First-principles data

Formula  Functional  Remark  Reaction energy E_rxn, non-interacting separate adsorbates [eV]
Langmuir–Hinshelwood step RhH(PF₃)₄* + H* → Rh(PF₃)₄* + H₂* on the Si termination of RhSi(011) (structure type MnP, lattice constants b < a < c)  rev-vdW-DF2  this method puts whole depositions too far uphill  -0.40